Computed values

formula & space group & theory & computed E$_{gap}$ [eV] & observed \\
\hline
orthorhombic hafnium disilicide & Fddd & DFT-r2SCAN & 0.00 & HfSi2 (Cmcm): band gap 0 eV (metallic, no gap) \\
tetragonal YMo$_{2}$Al$_{4}$ & I4/mmm & DFT-r2SCAN & 0.00 & - \\